DFT results

When the V_As-N_As complex in zinc-blende gallium arsenide (F-43m, #216) (in its lowest form at each charge) is calculated with hybrid DFT (HSE06) (remark: an unsure charge correction), the pressure coefficient of the (+3/+1) charge transition level with respect to the valence band edge is -99 meV/GPa and the shift per unit pressure of the (+3/+1) trap depth measured from the conduction band edge, E_C − E_T is 217 meV/GPa.

When the V_Zr-V_O complex in ordered Hf0.5Zr0.5O2 (Pc, #7) (an ordered alloy, in its lowest form at each charge) is calculated with hybrid DFT (HSE06) (remark: an unsure charge correction; not checked against measurements), the pressure coefficient of the (-3/-4) charge transition level with respect to the valence band edge is 15 meV/GPa and the shift per unit pressure of the (-3/-4) trap depth measured from the conduction band edge, E_C − E_T is -4 meV/GPa.

We ran HSEsol on Mg on Al's site in rhombohedral LaAlO3 (R-3c) (in its lowest form at each charge) (remark: rough, as the host's stress is far from linear; not checked against measurements) and found that its pressure coefficient of the (+1/0) charge transition level with respect to the valence band edge is -6 meV/GPa and its shift per unit pressure of the (+1/0) trap depth measured from the conduction band edge, E_C − E_T is -6 meV/GPa.